Relaxed structures from a DFT study of interstitial O near the interface of SiO2 on the polar faces of 4H-SiC

They can include metastable forms and reference structures, such as a clean host or a free molecule. Learned potentials proposed many of the starting structures, and made any amorphous part.

A periodic cell (C91H8O64Si120, charge -1, net moment 1 μB), relaxed in HSE06:
283
Lattice="11.0972 0 0 -0.4268 11.089 0 -0.8096 0.6209 25.9901" pbc="T T T"
C 4.074 4.647 0.49
C 4.949 1.641 0.639
C 3.181 7.629 0.622
C 7.978 1.049 0.74
C 0.983 5.303 0.733
C 6.178 6.861 0.687
C 8.286 9.033 0.701
C 10.861 0.116 0.77
C 1.898 2.387 0.756
C 10.028 3.054 0.801
C 7.048 3.893 0.78
C 9.199 6.069 0.815
C 0.193 8.291 0.805
C 5.321 9.82 0.77
C 2.329 10.565 0.756
Si 3.641 2.913 1.22
Si 2.765 5.859 1.177
Si 5.752 5.133 1.292
Si 4.898 8.084 1.316
Si 1.905 8.822 1.346
Si 7.047 10.328 1.279
Si 1.47 0.667 1.384
Si 6.61 2.179 1.356
Si 0.621 3.581 1.401
Si 8.751 4.322 1.405
Si 7.869 7.323 1.354
Si 9.993 9.502 1.385
Si 4.05 11.047 1.355
Si 9.646 1.367 1.514
Si -0.211 6.588 1.451
C 3.637 2.925 3.124
C 2.762 5.853 3.123
C 6.606 2.155 3.236
C 5.744 5.116 3.188
C 7.892 7.321 3.233
C 4.906 8.062 3.18
C 1.917 8.809 3.222
C 7.047 10.314 3.191
C 4.049 11.041 3.221
C 1.479 0.675 3.251
C 9.616 1.39 3.344
C 0.631 3.611 3.272
C 8.749 4.358 3.271
C -0.207 6.576 3.299
C 10.01 9.524 3.258
Si 3.2 1.211 3.816
Si 5.32 3.393 3.836
Si 2.354 4.136 3.821
Si 4.462 6.344 3.817
Si 6.605 8.571 3.831
Si 3.635 9.291 3.827
Si 6.18 0.43 3.861
Si 0.229 1.894 3.946
Si 8.309 2.633 3.899
Si 10.459 4.847 3.904
Si 7.451 5.598 3.857
Si 1.512 7.085 3.871
Si 9.596 7.809 3.896
Si 0.635 10.033 3.885
Si 8.738 10.751 3.908
C 6.176 0.417 5.745
C 3.214 1.27 5.66
C 5.329 3.393 5.736
C 2.346 4.148 5.731
C 7.452 5.598 5.747
C 4.467 6.331 5.721
C 6.612 8.559 5.73
C 3.684 9.242 5.667
C 0.219 1.891 5.813
C 8.302 2.632 5.776
C 10.45 4.854 5.778
C 1.507 7.098 5.761
C 9.594 7.809 5.777
C 0.604 10.028 5.76
C 8.727 10.754 5.786
Si 4.905 8.053 6.345
Si 3.993 11.015 6.338
Si 9.593 1.395 6.391
Si 6.583 2.132 6.37
Si 3.62 2.917 6.36
Si 0.646 3.624 6.383
Si 8.734 4.361 6.373
Si 5.739 5.11 6.355
Si 2.762 5.861 6.38
Si -0.198 6.588 6.375
Si 7.878 7.328 6.362
Si 1.962 8.861 6.441
Si 10.019 9.536 6.406
Si 7.012 10.279 6.39
Si 1.562 0.652 6.461
O 2.502 10.599 7.171
C 5.717 5.107 8.243
C 7.852 7.329 8.241
C 9.536 1.396 8.266
C 6.565 2.135 8.259
C 3.587 2.884 8.279
C 0.627 3.646 8.266
C 8.717 4.355 8.254
C 2.754 5.826 8.284
C -0.239 6.571 8.254
C 4.869 8.049 8.259
C 10.005 9.536 8.299
C 7.011 10.271 8.289
C 1.373 0.74 8.392
C 1.861 8.695 8.372
C 4.147 11.052 8.37
Si 6.983 3.858 8.833
Si 9.147 6.107 8.826
Si 7.845 0.918 8.914
Si 10.027 3.104 8.85
Si 4.019 4.6 8.913
Si 1.038 5.352 8.912
Si 6.152 6.825 8.884
Si 3.17 7.538 8.941
Si 0.169 8.272 8.93
Si 8.294 9.042 8.904
Si 5.322 9.741 8.933
Si 2.255 10.506 8.899
Si 10.383 11.284 8.939
Si 4.868 1.694 8.951
Si 1.873 2.419 8.951
C 10.039 3.089 10.717
C 6.97 3.845 10.688
C 9.147 6.115 10.678
C 7.855 0.92 10.831
C 4.025 4.606 10.827
C 1.037 5.344 10.829
C 6.153 6.825 10.787
C 3.187 7.557 10.846
C 0.165 8.289 10.821
C 8.278 9.04 10.804
C 5.297 9.77 10.838
C 2.306 10.521 10.819
C -0.702 11.269 10.831
C 4.861 1.658 10.88
C 1.894 2.421 10.858
Si 8.718 4.35 11.095
Si 1.453 0.674 11.41
Si 5.757 5.088 11.387
Si -0.276 6.557 11.408
Si 7.868 7.294 11.388
Si 1.881 8.796 11.421
Si 9.991 9.537 11.413
Si 7.004 10.275 11.443
Si 9.565 1.423 11.463
Si 6.588 2.163 11.453
Si 3.584 2.904 11.513
Si 0.587 3.624 11.467
Si 2.751 5.838 11.461
Si 4.889 8.05 11.474
Si 3.999 10.993 11.473
C 8.723 4.333 12.82
C 1.458 0.675 13.275
C 5.802 5.077 13.272
C -0.303 6.523 13.311
C 7.885 7.264 13.288
C 1.862 8.789 13.303
C 9.997 9.552 13.283
C 7.005 10.276 13.335
C 9.562 1.451 13.444
C 6.604 2.175 13.388
C 0.545 3.624 13.424
C 2.769 5.851 13.369
C 4.906 8.049 13.416
C 4.005 10.976 13.406
C 3.567 2.919 13.476
Si 7.621 5.432 13.792
Si 8.337 2.878 13.879
Si 10.175 4.787 13.852
Si 4.54 6.292 13.924
Si 1.405 7.065 13.9
Si 9.58 7.807 13.854
Si 0.602 10.041 13.889
Si 8.712 10.772 13.937
Si 6.153 0.425 13.965
Si 3.145 1.142 13.963
Si 0.207 1.869 13.998
Si 5.333 3.411 13.964
Si 2.23 4.191 14.048
Si 6.649 8.522 13.964
Si 3.54 9.211 14.033
C 8.697 4.404 15.137
H 1.245 7.134 15.349
O 9.521 7.934 15.487
O 0.656 10.207 15.538
O 6.053 0.439 15.585
O 2.94 1.022 15.597
O 5.501 3.625 15.597
O 4.779 6.157 15.556
O 6.977 8.557 15.597
O 8.717 10.51 15.571
O 0.412 1.652 15.663
O 1.981 4.479 15.669
O 3.316 8.94 15.657
Si 8.472 8.998 16.127
Si 1.516 0.538 16.218
H 8.677 4.446 16.221
Si 5.173 4.91 16.519
Si 6.208 0.75 17.144
H 10.389 1.76 17.073
Si 2.391 5.135 17.096
O 2.434 6.749 17.098
Si 3.067 8.245 17.111
O 7.439 1.774 17.328
O 3.87 4.572 17.413
O 4.877 1.467 17.743
O 6.258 5.274 17.656
O 8.735 8.946 17.697
O 4.523 8.186 17.798
O 1.215 11.489 17.821
O 10.012 1.558 17.94
O 6.05 10.411 17.873
O 2.076 9.094 18.07
O 1.496 4.592 18.329
Si 8.601 2.159 18.381
O 8.701 3.781 18.512
Si 5.561 9.071 18.643
O 8.931 6.481 18.715
Si 8.374 7.989 18.939
Si 1.47 10.318 18.937
Si 4.539 2.218 19.14
O 6.764 8.075 19.053
Si 5.863 5.036 19.248
O 2.979 2.605 19.274
O 5.467 3.485 19.42
Si 8.681 5.073 19.488
Si 1.877 3.713 19.648
H 4.817 5.936 19.724
O 0.061 10.012 19.653
O 8.177 1.46 19.776
O 4.844 9.554 19.992
O 7.205 5.226 20.134
O 0.523 3.011 20.187
O 2.499 10.661 20.163
O 4.948 1.162 20.281
O 9.037 8.594 20.266
O 9.775 4.852 20.647
Si 4.047 10.767 20.674
Si 10.087 9.685 20.816
O 2.435 4.657 20.869
Si 8.676 1.164 21.277
Si -0.517 3.602 21.293
O 9.249 10.978 21.305
O 9.542 2.461 21.731
O 1.053 6.696 21.752
O -0.24 9.009 22.068
O 7.349 0.937 22.193
Si 1.66 5.249 22.171
O 4.519 10.687 22.22
O 0.418 4.22 22.482
Si 0.203 7.632 22.764
Si 5.629 11.534 23.063
O 9.982 6.789 23.222
O 2.545 5.505 23.496
O 5.237 1.585 23.826
O 1.164 7.92 24.034
O 8.849 4.461 24.123
O 4.118 3.707 24.218
O 9.77 2.038 24.331
O 5.088 6 24.293
O 3.947 8.189 24.272
O 6.688 8.258 24.278
O 2.384 10.118 24.332
O 8.719 10.388 24.344
O 6.177 10.659 24.288
O 0.009 11.258 24.339
O 2.644 1.581 24.364
Si 9.602 5.878 24.497
Si 3.693 5.184 24.603
Si 4.091 2.213 24.752
Si 5.334 7.518 24.818
Si 2.453 8.567 24.771
Si 7.325 9.681 24.842
Si 1.509 11.327 24.911
Si 9.643 11.635 24.904
Si 8.812 3.124 25.073
O -0.086 5.68 25.309
O 7.463 2.145 25.352
O 8.557 6.759 25.37
H 0.993 3.019 25.654
H 6.275 4.501 25.676
H -0.644 8.862 25.702
H 4.49 10.456 25.669

A periodic cell (C91H8O64Si120, charge -2), relaxed in HSE06:
283
Lattice="11.0972 0 0 -0.4268 11.089 0 -0.8096 0.6209 25.9901" pbc="T T T"
C 4.063 4.641 0.495
C 4.937 1.636 0.642
C 3.168 7.624 0.623
C 7.964 1.046 0.742
C 0.971 5.299 0.734
C 6.163 6.856 0.689
C 8.265 9.028 0.694
C 10.847 0.112 0.764
C 1.887 2.384 0.754
C 10.017 3.051 0.801
C 7.035 3.888 0.785
C 9.185 6.065 0.815
C 0.179 8.286 0.797
C 5.306 9.816 0.771
C 2.316 10.561 0.754
Si 3.628 2.906 1.231
Si 2.753 5.855 1.186
Si 5.74 5.128 1.302
Si 4.884 8.081 1.325
Si 1.892 8.818 1.349
Si 7.029 10.325 1.287
Si 1.458 0.664 1.387
Si 6.597 2.174 1.368
Si 0.611 3.577 1.406
Si 8.738 4.318 1.41
Si 7.854 7.319 1.357
Si 9.973 9.495 1.373
Si 4.036 11.042 1.365
Si 9.633 1.362 1.517
Si -0.224 6.585 1.453
C 3.626 2.917 3.131
C 2.752 5.849 3.126
C 1.466 0.67 3.246
C 6.593 2.148 3.243
C 5.732 5.111 3.193
C 7.875 7.315 3.232
C 4.89 8.06 3.185
C 1.903 8.806 3.217
C 9.979 9.515 3.23
C 7.027 10.311 3.193
C 4.034 11.037 3.225
C 9.603 1.385 3.342
C 0.622 3.607 3.272
C 8.738 4.353 3.273
C -0.22 6.572 3.296
Si 3.188 1.2 3.837
Si 5.309 3.387 3.847
Si 2.345 4.131 3.829
Si 4.451 6.342 3.826
Si 6.59 8.568 3.839
Si 3.62 9.293 3.846
Si 6.158 0.424 3.887
Si 0.218 1.888 3.95
Si 8.298 2.627 3.907
Si 10.45 4.844 3.908
Si 7.439 5.593 3.863
Si 1.5 7.084 3.877
Si 9.58 7.805 3.894
Si 0.596 10.021 3.863
Si 8.72 10.746 3.908
C 3.204 1.273 5.674
C 5.324 3.39 5.744
C 2.343 4.148 5.736
C 4.464 6.328 5.727
C 6.606 8.556 5.735
C 3.681 9.235 5.678
C 0.52 10.005 5.695
C 6.147 0.411 5.764
C 0.21 1.889 5.809
C 8.294 2.629 5.779
C 10.446 4.852 5.779
C 7.445 5.593 5.75
C 1.499 7.097 5.758
C 9.576 7.796 5.772
C 8.702 10.754 5.783
Si 1.547 0.606 6.445
Si 9.591 1.392 6.389
Si 6.575 2.122 6.379
Si 3.615 2.911 6.373
Si 0.645 3.617 6.383
Si 8.732 4.357 6.376
Si 5.734 5.106 6.362
Si 2.756 5.866 6.382
Si -0.199 6.59 6.373
Si 7.87 7.323 6.364
Si 4.897 8.055 6.357
Si 1.931 8.902 6.432
Si 9.992 9.528 6.388
Si 6.993 10.284 6.397
Si 3.94 11.001 6.432
O 2.332 10.539 7.054
C 5.729 5.113 8.249
C 7.863 7.332 8.244
C 9.555 1.397 8.266
C 6.586 2.144 8.266
C 3.613 2.879 8.29
C 0.64 3.652 8.266
C 8.73 4.36 8.257
C 2.769 5.826 8.287
C -0.226 6.579 8.253
C 4.888 8.065 8.271
C 10.019 9.538 8.289
C 7.032 10.273 8.295
C 1.394 0.754 8.39
C 1.885 8.69 8.373
C 4.146 11.051 8.386
Si 10.042 3.106 8.847
Si 6.996 3.862 8.834
Si 9.162 6.113 8.823
Si 2.333 10.528 8.827
Si 7.864 0.921 8.912
Si 1.893 2.422 8.945
Si 4.033 4.596 8.912
Si 1.052 5.359 8.906
Si 6.161 6.836 8.886
Si 3.188 7.544 8.936
Si 0.194 8.285 8.922
Si 8.31 9.049 8.899
Si 5.333 9.787 8.944
Si -0.684 11.284 8.93
Si 4.901 1.66 8.96
C 10.054 3.093 10.717
C 6.986 3.849 10.692
C 9.162 6.119 10.679
C 7.871 0.923 10.834
C 4.04 4.611 10.831
C 1.052 5.349 10.828
C 6.169 6.828 10.792
C 3.204 7.561 10.847
C 0.18 8.295 10.818
C 8.294 9.044 10.805
C 2.326 10.527 10.803
C -0.685 11.271 10.829
C 4.88 1.665 10.896
C 1.911 2.426 10.858
C 5.317 9.773 10.854
Si 8.734 4.354 11.092
Si 1.478 0.67 11.395
Si 5.771 5.093 11.386
Si -0.259 6.565 11.401
Si 7.883 7.299 11.385
Si 1.9 8.812 11.404
Si 10.008 9.542 11.407
Si 7.02 10.278 11.444
Si 9.582 1.424 11.456
Si 6.603 2.167 11.454
Si 3.602 2.907 11.509
Si 0.605 3.626 11.459
Si 2.767 5.845 11.456
Si 4.905 8.056 11.472
Si 4.01 10.996 11.465
C 8.739 4.337 12.82
C 1.473 0.679 13.272
C 5.817 5.08 13.277
C -0.287 6.528 13.309
C 7.901 7.269 13.29
C 1.878 8.794 13.297
C 10.012 9.556 13.283
C 7.023 10.28 13.341
C 9.579 1.455 13.443
C 6.622 2.179 13.395
C 0.56 3.628 13.423
C 2.783 5.855 13.369
C 4.92 8.052 13.422
C 4.02 10.98 13.41
C 3.582 2.924 13.48
Si 10.192 4.792 13.848
Si 7.637 5.437 13.79
Si 8.355 2.882 13.877
Si 4.552 6.297 13.922
Si 1.421 7.072 13.893
Si 9.596 7.812 13.85
Si 0.619 10.045 13.881
Si 8.729 10.777 13.936
Si 6.167 0.428 13.962
Si 3.159 1.145 13.96
Si 0.223 1.872 13.991
Si 5.348 3.413 13.963
Si 2.245 4.194 14.043
Si 6.663 8.526 13.962
Si 3.553 9.217 14.027
C 8.716 4.409 15.136
H 1.264 7.139 15.342
O 9.537 7.937 15.487
O 0.671 10.208 15.535
O 6.064 0.44 15.587
O 2.951 1.028 15.599
O 5.512 3.627 15.602
O 4.783 6.159 15.56
O 6.991 8.56 15.601
O 8.734 10.514 15.574
O 0.42 1.654 15.663
O 1.995 4.48 15.669
O 3.325 8.944 15.658
Si 8.487 9.001 16.121
Si 1.526 0.541 16.209
H 8.698 4.453 16.221
Si 5.18 4.913 16.517
Si 6.212 0.755 17.14
H 10.394 1.75 17.064
Si 2.401 5.137 17.092
O 2.441 6.751 17.105
Si 3.071 8.248 17.105
O 7.441 1.781 17.332
O 3.879 4.576 17.419
O 4.881 1.473 17.742
O 6.263 5.277 17.66
O 8.745 8.948 17.695
O 4.525 8.192 17.801
O 1.218 11.49 17.818
O 10.017 1.564 17.935
O 6.053 10.42 17.88
O 2.077 9.092 18.07
O 1.503 4.597 18.328
Si 8.606 2.16 18.379
O 8.704 3.782 18.521
Si 5.564 9.077 18.642
O 8.932 6.483 18.718
Si 8.378 7.993 18.934
Si 1.471 10.319 18.931
Si 4.541 2.222 19.137
O 6.768 8.081 19.05
Si 5.863 5.04 19.248
O 2.981 2.608 19.276
O 5.468 3.488 19.425
Si 8.68 5.076 19.492
Si 1.879 3.718 19.647
H 4.819 5.94 19.725
O 0.065 10.015 19.656
O 8.182 1.457 19.774
O 4.848 9.557 19.994
O 7.205 5.23 20.137
O 0.522 3.017 20.183
O 2.501 10.664 20.157
O 4.949 1.165 20.278
O 9.039 8.595 20.263
O 9.774 4.855 20.651
Si 4.048 10.77 20.671
Si 10.088 9.685 20.817
O 2.433 4.66 20.872
Si 8.674 1.163 21.277
Si -0.517 3.603 21.292
O 9.248 10.977 21.306
O 9.542 2.46 21.726
O 1.042 6.69 21.753
O -0.244 9.003 22.068
O 7.344 0.94 22.188
Si 1.657 5.248 22.176
O 4.513 10.692 22.217
O 0.418 4.214 22.482
Si 0.193 7.626 22.769
Si 5.622 11.54 23.064
O 9.97 6.783 23.221
O 2.538 5.505 23.499
O 5.228 1.591 23.821
O 1.155 7.912 24.035
O 8.841 4.455 24.12
O 4.1 3.703 24.219
O 9.751 2.032 24.324
O 5.076 5.996 24.294
O 3.934 8.184 24.27
O 6.669 8.257 24.272
O 2.366 10.11 24.328
O 8.705 10.384 24.339
O 6.167 10.659 24.281
O -0.003 11.26 24.334
O 2.638 1.571 24.36
Si 9.588 5.873 24.5
Si 3.682 5.18 24.615
Si 4.08 2.21 24.759
Si 5.32 7.514 24.824
Si 2.441 8.562 24.777
Si 7.31 9.678 24.841
Si 1.497 11.322 24.914
Si 9.63 11.632 24.904
Si 8.8 3.119 25.076
O -0.098 5.681 25.308
O 7.449 2.143 25.352
O 8.537 6.75 25.367
H 0.986 3.021 25.652
H 6.261 4.494 25.682
H -0.651 8.853 25.695
H 4.472 10.452 25.67
